Calculated properties

1. WOF4 adsorbed on the hydroxylated α-Al2O3 (0001) surface (15.3 bridging OH nm⁻²), intact molecule, surface coverage 0.73 nm^-2: rev-vdW-DF2//r²SCAN+rVV10 (remark: not checked against measurements) adsorption energy (negative if bound) -1.18 eV
2. MoF6 on the chlorinated monoclinic HfO2(-111) slab, terminal Cl at 2.3 nm⁻² and bridging Cl at 6.9 nm⁻², intact molecule, surface coverage 0.76 nm^-2: RPA@PBEsol//r²SCAN+rVV10 (remark: not checked against measurements) adsorption energy (negative if bound) -0.25 eV
3. GeH4 adsorbed on bare rutile-phase SnO2(110), intact molecule, surface coverage 0.78 nm^-2: HSE06-D3//r²SCAN+rVV10 (remark: not checked against measurements; depends on the slab's thickness; at best metastable, as a reacted form is lower in r2SCAN+rVV10) adsorption energy (negative if bound) -0.72 eV
4. CF adsorbed on hydroxylated α-cristobalite SiO2(101) with 4.9 single Si–OH groups per nm², intact molecule, surface coverage 0.61 nm^-2: HSE06-D3//r²SCAN+rVV10 (remark: the same calculation in r2SCAN+rVV10 missed its lab check; at best metastable, as a reacted form is lower in r2SCAN+rVV10) adsorption energy (negative if bound) -0.33 eV